Mg-doped monoclinic ZrO2 (P21/c) with Mg on 6.25% of cation sites and charge-compensating vacancies on 3.12% of O sites, epitaxially strained to the (001) plane of the polar phase at +2% biaxial strain, in its own lowest-energy orientation, single Zr30Mg2O62 SQS; r²SCAN+rVV10; density (ρ): 5.595 g/cm3; effective polar vibrational mode frequency: 348 1/cm
solid Mo(C5H4tBu)2O, molecular crystal, space group C2/c, 2 formula units per primitive cell; rev-vdW-DF2; D_calc: 1.457 g/cm3; unique-axis cell parameter: 6.273 Å